Relaxed structures from a DFT study of Ti substituting for Sc at the coincidence interface of Al3Sc(111) with O-terminated α-quartz SiO2(0001)

They can include metastable forms and reference structures, such as a clean host or a free molecule. Learned potentials proposed many of the starting structures, and made any amorphous part.

A periodic cell (Al60O48Sc19Si20Ti, net moment 1.5 μB), relaxed in r2SCAN with the first 24 atoms held:
148
Lattice="8.6688 5.0049 0 -8.6688 5.0049 0 -0.9895 0.6145 26.0755" pbc="T T T"
Si -1.861 3.516 21.544
Si -6.321 6.066 21.567
Si 2.376 6.011 21.687
Si -1.43 8.113 21.749
O 2.099 2.583 21.96
O -2.145 4.993 22.058
O 1.904 7.372 22.425
O -1.345 9.436 22.685
O -1.459 2.54 22.798
O 2.559 5.065 23.048
O -6.461 5.19 22.994
O -0.917 7.055 22.97
Al 2.22 3.282 23.623
Al -2.137 5.674 23.707
Al 2.312 8.431 23.849
Sc 6.624 5.895 24.072
Al -0.446 3.307 24.202
Sc 0.767 5.935 24.161
Al -0.732 8.459 24.285
Al -3.807 3.241 24.42
Al 3.835 5.717 24.376
Sc -4.898 5.806 24.434
Al -7.719 5.936 24.428
Al -3.647 8.241 24.405
Sc -1.069 3.586 0.404
Al 3.329 6.019 0.431
Sc 1.823 8.477 0.44
Al 0.349 1.056 0.514
Al 1.848 3.581 0.5
Al 0.373 6.032 0.5
Al -1.104 8.563 0.482
Al -3.956 3.535 0.64
Al -5.406 6.002 0.586
Al 6.187 6.016 0.575
Al -2.525 6.062 0.618
Sc 4.685 3.494 0.65
Al -1.054 1.858 2.873
Sc 1.826 1.857 2.882
Al -5.416 4.338 2.903
Al -2.495 4.331 2.905
Al 0.374 4.353 2.869
Al 3.252 4.362 2.9
Al 6.165 4.358 2.935
Al -3.95 6.836 2.934
Sc 4.711 6.838 2.918
Sc -1.056 6.869 2.881
Al 1.825 6.85 2.872
Al 0.386 9.366 2.875
Al 0.379 2.682 5.249
Al 3.276 2.672 5.246
Al -6.84 5.176 5.247
Al 0.396 7.685 5.232
Al -2.491 2.674 5.279
Sc -3.948 5.161 5.267
Al -1.053 5.169 5.258
Sc 1.841 5.186 5.26
Al 4.728 5.187 5.284
Sc 7.612 5.179 5.266
Al -2.496 7.67 5.257
Al 3.283 7.668 5.273
Al 0.36 0.964 7.632
Al 1.856 3.507 7.592
Sc 4.718 3.483 7.602
Al -5.382 5.976 7.586
Al -2.531 5.971 7.619
Al 0.388 5.994 7.586
Al -1.058 8.481 7.603
Sc 1.834 8.475 7.612
Al -3.947 3.479 7.655
Sc -1.043 3.488 7.661
Al 3.306 5.992 7.682
Al 6.169 5.986 7.678
Sc 1.872 1.872 9.865
Al 0.589 4.408 9.896
Sc -1.039 6.731 9.919
Al 0.373 9.291 9.944
Al -5.427 4.311 9.97
Al 6.193 4.322 9.995
Al -2.604 4.352 9.998
Al -3.936 6.832 9.987
Al -1.007 1.705 10.102
Al 3.35 4.335 10.132
Sc 4.767 6.865 10.099
Al 1.872 6.783 10.21
Ti -0.851 3.767 11.98
Al -7.127 5.371 12.086
Al -2.352 7.721 12.153
Al 2.293 2.911 12.43
Sc -4.091 4.885 12.471
Al 6.966 5.285 12.499
Al 0.015 6.676 12.524
Al 2.516 7.958 12.484
O 0.756 3.258 13.303
O -8.642 5.104 13.257
O -3.285 6.64 13.312
O -4.592 2.957 13.411
O -0.528 5.307 13.579
O 6.141 6.295 13.649
O 1.097 7.735 13.742
O 3.346 3.194 13.821
Si 4.916 6.954 14.414
Si 0.312 4.257 14.507
Si -4.262 7.226 14.483
Si 0.42 9.07 14.474
O 3.903 5.861 15.046
O -4.935 5.841 15.052
O -0.89 8.531 15.22
O 1.445 5 15.337
O -0.62 3.393 15.484
O -7.319 4.874 15.52
O -3.211 2.871 15.633
O -3.405 7.887 15.667
Si 2.746 5.529 16.116
Si -6.003 5.511 16.23
Si -2.036 8.372 16.345
Si -1.9 3.295 16.458
O 2.319 6.903 16.867
O 6.339 4.799 17.016
O -2.201 4.759 17.052
O -6.262 6.869 17.083
O -5.417 4.383 17.212
O 3.2 4.406 17.192
O -1.536 7.296 17.437
O -1.535 2.225 17.616
Si 2.832 8.006 17.927
Si 2.805 3.103 18.075
Si -1.679 5.84 18.126
Si 6.97 5.724 18.178
O -0.283 10.074 18.582
O -0.234 5.385 18.673
O 4.141 7.429 18.657
O 1.521 3.455 18.984
O -4.614 7.736 19.042
O 1.66 8.302 18.993
O -2.769 5.893 19.307
O 5.977 5.737 19.461
Si 0.567 9.258 19.689
Si 0.465 4.399 19.754
Si 4.838 6.777 19.952
Si -3.78 6.841 20.126
O -0.647 3.475 20.457
O -0.388 8.259 20.531
O -7.389 5.385 20.579
O 1.177 5.369 20.84
O 3.727 5.998 20.83
O -3.191 2.921 20.85
O -4.823 5.91 20.949
O -2.888 7.775 21.127

A slab (Al60O48Sc19Si20Ti, net moment 1.6 μB), relaxed in r2SCAN with the first 24 atoms held:
148
Lattice="8.6688 5.0049 0 -8.6688 5.0049 0 0 0 38.53" pbc="T T F"
Si -1.861 3.516 15.063
Si -6.321 6.066 15.087
Si 2.376 6.011 15.206
Si -1.43 8.113 15.268
O 2.099 2.583 15.479
O -2.145 4.993 15.578
O 1.904 7.372 15.944
O 7.324 4.431 16.205
O -1.459 2.54 16.318
O -6.461 5.19 16.513
O -0.917 7.055 16.489
O 2.559 5.065 16.567
Al 2.22 3.282 17.142
Al -2.137 5.674 17.226
Al 2.312 8.431 17.369
Sc 6.624 5.895 17.591
Al -0.446 3.307 17.721
Sc 0.767 5.935 17.681
Al -0.732 8.459 17.805
Al 0.95 0.931 17.948
Al -3.807 3.241 17.94
Al 5.022 3.236 17.925
Al 3.835 5.717 17.895
Sc -4.898 5.806 17.953
O -3.622 6.888 6.498
O 5.614 6.522 6.591
O 0.321 4.588 6.686
O 1.13 9.074 6.746
O 3.016 3.186 7.556
O 6.41 5.556 7.609
O 1.834 8.016 7.743
Si -4.369 7.159 7.883
O 1.749 2.62 8.003
Si 0.68 3.915 8.087
Si 5.179 6.472 8.148
Si 0.674 9.011 8.296
O 3.817 5.803 8.624
O -4.994 5.88 8.665
O -0.739 8.432 8.749
O -0.551 3.216 8.882
O -3.351 7.87 8.941
O 1.305 5.028 9.096
O -3.138 2.672 9.157
O -7.522 5.138 9.35
Si 2.667 5.578 9.721
Si -2.022 8.302 9.71
Si -6.055 5.65 9.839
Si -1.785 3.174 9.89
O 2.304 6.989 10.437
O -2.106 4.619 10.539
O 6.356 4.72 10.456
O 2.458 1.958 10.776
O -5.456 4.48 10.8
O 3.226 4.532 10.847
O -1.649 7.219 10.862
O -1.448 2.135 11.102
Si 2.853 8.083 11.473
Si 6.972 5.641 11.628
Si -1.724 5.784 11.573
Si 2.835 3.216 11.694
O 8.357 4.976 12.12
O 4.175 7.496 12.187
O -0.291 5.449 12.254
O 1.541 3.553 12.599
O 1.724 8.306 12.619
O 4.067 2.843 12.694
O -2.842 5.86 12.759
O 5.951 5.703 12.911
Si 0.579 9.247 13.227
Si 0.431 4.461 13.298
Si 4.848 6.761 13.435
Si -3.779 6.827 13.635
O -0.648 3.489 14
O -7.425 5.407 14.133
O -0.358 8.246 14.097
O 3.714 5.997 14.336
O -3.177 2.853 14.414
O 1.112 5.399 14.446
O -4.817 5.903 14.5
O -2.872 7.712 14.687
Sc -2.069 4.222 19.996
Al 2.33 6.654 20.023
Sc 0.825 9.113 20.045
Al -0.652 1.69 20.104
Al 0.844 4.217 20.102
Al 6.562 4.192 20.079
Al -0.626 6.666 20.102
Al 2.267 1.635 20.18
Al -4.955 4.169 20.239
Al 5.188 6.65 20.174
Al -3.532 6.697 20.224
Sc 3.681 4.128 20.252
Al -2.07 2.504 22.466
Sc 0.82 2.506 22.481
Al 3.711 2.478 22.538
Al -6.418 4.989 22.502
Al -3.506 4.98 22.506
Al -0.634 5.006 22.46
Al 2.237 5.011 22.501
Al 5.155 5.009 22.532
Al 8.043 5.011 22.474
Sc -2.064 7.522 22.488
Al 0.813 7.499 22.474
Sc 3.694 7.482 22.511
Al 0.812 0.839 24.843
Al -0.626 3.337 24.847
Al -0.626 8.342 24.85
Al -3.523 3.337 24.854
Al 2.247 3.334 24.862
Al 5.157 3.334 24.862
Sc -4.97 5.834 24.875
Al -2.073 5.846 24.854
Sc 0.812 5.84 24.857
Al 3.701 5.843 24.871
Sc 6.598 5.843 24.861
Al 2.254 8.336 24.863
Al -0.623 1.681 27.226
Al 2.246 1.674 27.224
Al -4.972 4.175 27.234
Sc -2.08 4.173 27.184
Al 0.803 4.169 27.246
Sc 3.696 4.172 27.21
Al 6.593 4.178 27.226
Al -3.518 6.675 27.223
Al -0.629 6.67 27.247
Al 5.145 6.675 27.23
Sc 0.808 9.173 27.21
Al 2.24 6.669 27.254
Ti 0.824 2.474 29.447
Al 3.667 2.511 29.561
Al -2.009 2.55 29.565
Al -6.452 4.982 29.6
Al -3.461 5.005 29.584
Al 5.061 5.018 29.606
Al 8.048 5.06 29.583
Sc -2.121 7.548 29.596
Sc 3.721 7.534 29.609
Al -0.597 4.982 29.653
Al 2.16 4.974 29.665
Al 0.765 7.459 29.722
Al 2.256 3.279 31.814
Al 0.844 0.852 31.908
Al 3.522 5.746 31.914
Sc -4.908 5.799 31.866
Sc 6.501 5.93 31.863
Al 2.106 8.355 31.936
Al -0.588 8.558 31.933
Al 4.993 3.462 32.005

A slab (Al60O48Sc19Si20Ti, net moment 3 μB), relaxed in r2SCAN with the first 24 atoms held:
148
Lattice="8.6688 5.0049 0 -8.6688 5.0049 0 0 0 38.53" pbc="T T F"
Si -1.861 3.516 15.063
Si -6.321 6.066 15.087
Si 2.376 6.011 15.206
Si -1.43 8.113 15.268
O 2.099 2.583 15.479
O -2.145 4.993 15.578
O 1.904 7.372 15.944
O 7.324 4.431 16.205
O -1.459 2.54 16.318
O -6.461 5.19 16.513
O -0.917 7.055 16.489
O 2.559 5.065 16.567
Al 2.22 3.282 17.142
Al -2.137 5.674 17.226
Al 2.312 8.431 17.369
Sc 6.624 5.895 17.591
Al -0.446 3.307 17.721
Sc 0.767 5.935 17.681
Al -0.732 8.459 17.805
Al 0.95 0.931 17.948
Al -3.807 3.241 17.94
Al 5.022 3.236 17.925
Al 3.835 5.717 17.895
Sc -4.898 5.806 17.953
O -3.622 6.888 6.498
O 5.614 6.522 6.591
O 0.319 4.588 6.687
O 1.131 9.075 6.746
O 3.017 3.185 7.555
O 6.411 5.557 7.608
O 1.834 8.017 7.743
Si -4.369 7.159 7.883
O 1.75 2.621 8.004
Si 0.681 3.916 8.087
Si 5.18 6.473 8.148
Si 0.675 9.012 8.296
O 3.819 5.803 8.624
O -4.993 5.88 8.666
O -0.739 8.432 8.748
O -0.55 3.216 8.883
O -3.35 7.87 8.942
O 1.306 5.029 9.095
O -3.138 2.673 9.156
O -7.522 5.138 9.35
Si 2.668 5.578 9.721
Si -2.021 8.303 9.71
Si -6.055 5.65 9.84
Si -1.785 3.175 9.89
O 2.304 6.99 10.437
O -2.106 4.62 10.539
O 6.357 4.72 10.455
O 2.458 1.959 10.776
O -5.456 4.481 10.801
O 3.227 4.532 10.847
O -1.648 7.22 10.862
O -1.449 2.136 11.103
Si 2.853 8.084 11.473
Si 6.972 5.642 11.628
Si -1.724 5.785 11.573
Si 2.835 3.217 11.694
O 8.357 4.976 12.121
O 4.175 7.496 12.188
O -0.291 5.449 12.254
O 1.541 3.553 12.599
O 1.724 8.306 12.619
O 4.067 2.843 12.694
O -2.841 5.861 12.759
O 5.951 5.703 12.911
Si 0.579 9.247 13.227
Si 0.431 4.461 13.298
Si 4.848 6.761 13.435
Si -3.779 6.828 13.635
O -0.648 3.489 14
O -7.425 5.407 14.133
O -0.359 8.246 14.097
O 3.714 5.997 14.336
O -3.177 2.853 14.414
O 1.112 5.4 14.446
O -4.818 5.903 14.5
O -2.872 7.712 14.687
Sc -2.069 4.224 19.997
Al 2.331 6.655 20.021
Sc 0.825 9.114 20.047
Al -0.651 1.692 20.104
Al 0.844 4.217 20.101
Al 6.563 4.192 20.079
Al -0.626 6.667 20.102
Al 2.266 1.636 20.179
Al -4.954 4.17 20.238
Al -3.532 6.698 20.223
Al 5.188 6.651 20.173
Sc 3.682 4.128 20.253
Al -2.069 2.507 22.467
Sc 0.82 2.508 22.482
Al 3.711 2.481 22.539
Al -6.419 4.99 22.503
Al -3.507 4.983 22.507
Al -0.634 5.007 22.46
Al 2.239 5.011 22.5
Al 5.154 5.01 22.532
Al 8.044 5.013 22.474
Sc -2.064 7.524 22.488
Al 0.813 7.502 22.474
Sc 3.695 7.484 22.511
Al 0.811 0.84 24.846
Sc 0.813 5.848 24.847
Al -3.521 3.337 24.86
Al -0.631 3.341 24.853
Al 2.248 3.339 24.866
Al 5.155 3.334 24.866
Sc -4.967 5.833 24.866
Al -2.072 5.848 24.86
Al 3.7 5.842 24.875
Sc 6.594 5.842 24.853
Al -0.624 8.346 24.85
Al 2.256 8.338 24.867
Al -0.644 1.677 27.215
Al 2.25 1.675 27.211
Al -4.97 4.174 27.229
Sc -2.085 4.177 27.205
Al 0.798 4.19 27.236
Sc 3.691 4.172 27.226
Al 6.592 4.173 27.218
Al -3.517 6.676 27.218
Al -0.627 6.672 27.243
Al 2.245 6.671 27.249
Al 5.144 6.673 27.23
Sc 0.812 9.18 27.221
Al -2.056 2.546 29.582
Sc 0.804 2.472 29.563
Al 3.696 2.519 29.559
Al -6.432 4.965 29.594
Al -3.476 5.01 29.622
Al 5.079 5.013 29.625
Al 8.036 5.016 29.585
Sc -2.106 7.541 29.592
Sc 3.726 7.524 29.603
Al -0.611 5.021 29.666
Al 2.181 5.009 29.711
Al 0.789 7.461 29.746
Ti -5.009 5.889 31.664
Al 2.383 3.274 31.912
Al 3.594 5.751 31.94
Sc 6.572 5.909 31.88
Al 2.239 8.405 31.941
Al -0.55 8.515 31.922
Al 0.906 0.774 32.014
Al 5.064 3.388 32.015
